Computed values

KLaHf2O6 (P4/mmm)
functional: revTPSS
formation enthalpy: -3.3 eV/atom

tetragonal Bi4AgNi (P4/mmm, tetragonal)
functional: DFT (r2SCAN)
volume: 27 Å3/atom

rhombohedral Cr3V3Ge2 (R32, rhombohedral), -0.8% (0001) biaxial strain
functional: optB88-vdW
density of states within about 0.2 eV of the Fermi energy: 0.503 states/eV per atom

tetragonal InLi2Ce (P4/mmm, tetragonal), applied [001]–[100] shear of +3%
functional: DFT (r2SCAN)
first-shell In bond distance (max.): 3.029 angstrom

monoclinic BiGaAg2GeO6 (C2, monoclinic)
functional: DFT (PBEsol)
orientationally averaged effective hole mass (harmonic average): 1.677 m0
median photon energy hν for optical transitions: 5.784 eV

Cr3MnSe8 (R-3m), -4.5% biaxial strain in the (0001) plane
functional: rev-vdW-DF2
a: 6.612 angstrom
lattice constant c: 18.63 angstrom
volumetric mass density: 5.953 g cm⁻³
average nearest-neighbor distance: 2.448 angstrom
smallest first-neighbour distance of selenium: 2.444 angstrom
first-shell Se bond distance (max.): 2.459 angstrom

triclinic C5H10N2O7P2 (P-1, triclinic), at 6 GPa
functional: r²SCAN0
calculated energy gap: 7.1 eV

monoclinic In6NPAs4 (Pm, monoclinic)
functional: DFT (r2SCAN)
a: 5.823 angstrom
unit-cell parameter b: 4.159 angstrom
lattice constant c: 12.62 angstrom
volumetric mass density: 5.615 g cm⁻³
average nearest-neighbor distance: 2.470 angstrom
∠(a, c) of the conventional cell: 90.02 degrees

AgCu2Al4 (R-3m), at 4 GPa
functional: DFT (PBEsol)
density of states within about 0.2 eV of the Fermi energy: 0.281 states/eV per atom

tetragonal AgSrTeBr (P4/nmm, tetragonal)
functional: DFT (PBEsol)
orientationally averaged effective hole mass (harmonic average): 0.604 m0

trigonal InTaNbC (P-3m1, trigonal)
functional: DFT (r2SCAN)
formation enthalpy: -0.5 eV/atom

rhombohedral WHgF6 (R-3, rhombohedral)
functional: r²SCAN-L
calculated energy gap: 1.5 eV

CaZrSeO6 (P312), -0.8% biaxial strain in the (11-20) plane
functional: DFT (r2SCAN)
E_strained − E_unstrained: 1.097 meV/atom
mean biaxial stress (tension positive): -1.377 GPa

monoclinic PdTe5 (C2/m, monoclinic)
functional: TM
calculated energy gap: 0.0 eV

rhombohedral Ni3Ti (R-3m, rhombohedral)
functional: MEAM (force field)
K_0: 154 GPa

orthorhombic Ni2Pd3Fe3 (Pmmm, orthorhombic)
functional: BEEF-vdW
magnetic moment: 1.4 μ_B/atom

rhombohedral GaAg2ZnLa4 (R-3m, rhombohedral)
functional: DFT (r2SCAN)
density of states within about 0.2 eV of the Fermi energy: 1.060 states/eV per atom

CuAu-ordered Ga2PAs (P-4m2), -2% biaxial strain in the (001) plane
functional: DFT-LDA
calculated energy gap: 1.0 eV
expt.: unstrained GaP0.5As0.5 (alloy, F-43m): band gap = 2.05 eV

LiHf3O6 (Cm)
functional: DFT (r2SCAN)
volumetric mass density: 8.763 g cm⁻³
average nearest-neighbor distance: 2.008 angstrom
a: 14.96 angstrom
unit-cell parameter b: 3.146 angstrom
lattice constant c: 5.141 angstrom
∠(a, c) of the conventional cell: 91.33 degrees

cubic Bi2Rb6SC4O16 (Fd-3, cubic)
functional: MACE-MPA-0 (machine-learned potential)
lowest zone-center optical phonon frequency (negative if imaginary): -50.99 cm^-1

Ru3RhCo6 (P3m1), +4.5% uniaxial strain along [1-100], other dimensions held
functional: DFT (PBEsol)
average nearest-neighbor distance: 2.495 angstrom
smallest first-neighbour distance of rhodium: 2.590 angstrom
first-shell Rh bond distance (max.): 2.680 angstrom

CsPbI3 (Cmcm)
functional: hybrid DFT (HSE06)
calculated smallest direct gap: 3.141 eV
median photon energy hν for optical transitions: 5.477 eV

ScCuOTe (R-3m)
functional: SevenNet-0 (machine-learned potential)
formation enthalpy: -1.6 eV/atom

monoclinic Ti2In2O7 (C2/m, monoclinic)
functional: hybrid DFT (HSE06)
smallest first-neighbour distance of titanium: 1.791 angstrom
first-shell Ti bond distance (max.): 1.876 angstrom